First-principles data

| compound | space group | method | formation energy [eV atom⁻¹] |
|---|---|---|---|
| Co3S8 | R-3, #148 | DFT-r2SCAN | -0.36 |